DFT results

## LaSc2Ga2N5 [R-3m, No. 166]
PBEsol results
hole eff. mass (directional harmonic avg.): 0.699 m0
modulus of rigidity (Hill average): 57.99 GPa
Hill Young's modulus EH: 157.6 GPa
elastic stiffness coefficient c11: 300.2 GPa
elastic stiffness coefficient c12: 138.9 GPa